- a-WO3 with 4.1 OH/nm² (W native oxide model), reaction Hf(NO3)4 → Hf(NO3)3* + NO3*, 1.46 nm² cell, gas at 10 Pa: transition-state theory on rev-vdW-DF2//r2SCAN+rVV10 (remark: this method missed its lab check on sticking probabilities; one patch of a glass that a learned potential made; the product can fall back, so it assumes a further step that takes 1 s; the saddle covers only part of the step; with estimated vibrations) log10(net TOF / s⁻¹) at 150 °C, without competing reactions -3.2, log10(net TOF / s⁻¹) at 250 °C, without competing reactions -5.4, log10(net TOF / s⁻¹) at 350 °C, without competing reactions -6.9, log10(net TOF / s⁻¹) at 450 °C, without competing reactions -7.9
- clean (100) surface of TiN, reaction [C5H4N]* + Ru(chd)(CO)3 → [C5H4N]Ru(chd)(CO)2* + CO (Ru(chd)(CO)3 = tricarbonyl(1,3-cyclohexadiene)ruthenium) at a full inhibitor layer of pyridine (bound by pyridine → C5H4N* + ½ H2; 4.5 per nm²), less one molecule per cell,, 1.78 nm² cell, gas at 10 Pa: transition-state theory on r2SCAN+rVV10 (remark: not checked against measurements; a by-product's leaving isn't counted; a spectator ligand has slipped on or left its metal; from a constrained structure, not a true saddle; other bonds change too; with estimated vibrations) log10(net TOF / s⁻¹) at 150 °C, without competing reactions -26.6, log10(net TOF / s⁻¹) at 250 °C, without competing reactions -22.1, log10(net TOF / s⁻¹) at 350 °C, without competing reactions -18.9
- clean Cu(111), reaction AcOH → OAc* + H* (by O-H scission; AcOH = acetic acid), 0.88 nm² cell, gas at 10 Pa: transition-state theory on r2SCAN+rVV10 (remark: this method missed its lab check on sticking probabilities; assumes that the H is carried off) log10(net TOF / s⁻¹) at 150 °C, without competing reactions 2.5, log10(net TOF / s⁻¹) at 250 °C, without competing reactions 2.2, log10(net TOF / s⁻¹) at 350 °C, without competing reactions 2.1, log10(net TOF / s⁻¹) at 450 °C, without competing reactions 2.0
- amorphous Si3N4 with surface densities of 4.3 NH2 and 4.3 NH per nm², reaction [C2H3O2]* + Mo(cht)(CO)3 → [C2H3O2]Mo(cht)(CO)2* + CO (Mo(cht)(CO)3 = tricarbonyl(cycloheptatriene)molybdenum) at a full inhibitor layer of acetic acid (bound by AcOH + NH2* → C2H3O2* + NH3; 4.3 per nm²), less one molecule per cell,, 1.16 nm² cell, gas at 10 Pa: transition-state theory on optB88-vdW//r2SCAN+rVV10 (remark: not checked against measurements; an unconfirmed saddle; its edge-sharing tetrahedra may be unusually reactive; one patch of a glass that a learned potential made; the separated products may be too high; the slab has a lower form; with estimated vibrations) log10(net TOF / s⁻¹) at 150 °C, without competing reactions -8.6, log10(net TOF / s⁻¹) at 250 °C, without competing reactions -7.2, log10(net TOF / s⁻¹) at 350 °C, without competing reactions -6.2
- bare TiSi2(001) in the C54 phase, reaction HfCl4 → HfCl3* + Cl* at a full inhibitor layer of acetic acid (bound by AcOH → C2H3O2* + H*; 3.2 per nm²), 1.57 nm² cell, gas at 10 Pa: transition-state theory on r2SCAN+rVV10 (remark: not checked against measurements; from a constrained structure, not a true saddle; the product can fall back, so it assumes a further step that takes 1 s; the slab has a lower form; with estimated vibrations) log10(net TOF / s⁻¹) at 150 °C, without competing reactions -2.9, log10(net TOF / s⁻¹) at 250 °C, without competing reactions -2.4, log10(net TOF / s⁻¹) at 350 °C, without competing reactions -2.9
- a-TiO2 with a surface OH coverage of 4.1 per nm², reaction O-[C4H12NSi]* + Hf(NMe2)4 → O-Hf(NMe2)3* + [C4H12NSi]NMe2* (Hf(NMe2)4 = tetrakis(dimethylamido)hafnium) at a full inhibitor layer of bis(dimethylamino)dimethylsilane (bound by SiMe2(NMe2)2 + H* → SiC4H12N* + C2H7N; 2.0 per nm²), less one molecule per cell,, 1.46 nm² cell, gas at 10 Pa: transition-state theory on HSE06-D3(BJ)//r2SCAN+rVV10 (remark: not checked against measurements; from a constrained structure, not a true saddle; one patch of a glass that a learned potential made; the product can fall back, so it assumes a further step that takes 1 s; the true top may be higher; with estimated vibrations) log10(net TOF / s⁻¹) at 150 °C, without competing reactions -8.0, log10(net TOF / s⁻¹) at 250 °C, without competing reactions -6.2, log10(net TOF / s⁻¹) at 350 °C, without competing reactions -8.1
- amorphous Al2O3 with 7.2 OH per nm², reaction [C2H2N3]* + Mo(CO)6 → [C2H2N3]Mo(CO)5* + CO at a full inhibitor layer of 1,2,4-triazole (bound by triazole + OH* → C2H2N3* + H2O; 2.7 per nm²), 1.11 nm² cell, gas at 10 Pa: transition-state theory on HSE06-D3(BJ)//r2SCAN+rVV10 (remark: not checked against measurements; an unconfirmed saddle; one patch of a glass that a learned potential made; the slab has a lower form; with estimated vibrations) log10(net TOF / s⁻¹) at 150 °C, without competing reactions -11.5, log10(net TOF / s⁻¹) at 250 °C, without competing reactions -9.3, log10(net TOF / s⁻¹) at 350 °C, without competing reactions -7.7
- a-SiO2 with a surface OH coverage of 4.1 per nm², reaction C2H6ClOSi* + H* → C2H7ClOSi at a full inhibitor layer of dichlorodimethylsilane (bound by SiMe2Cl2 + H* → SiC2H6Cl* + HCl; 2.8 per nm²), 1.45 nm² cell: transition-state theory on ωB97M-V//r2SCAN+rVV10 (remark: r2SCAN+rVV10 missed its lab check on layers' densities and losses; one patch of a glass that a learned potential made; the loss may only thin the layer; the slab has a lower form) log10(net TOF / s⁻¹) at 150 °C, without competing reactions -10.7, log10(net TOF / s⁻¹) at 250 °C, without competing reactions -5.8, log10(net TOF / s⁻¹) at 350 °C, without competing reactions -2.8, log10(net TOF / s⁻¹) at 450 °C, without competing reactions -0.7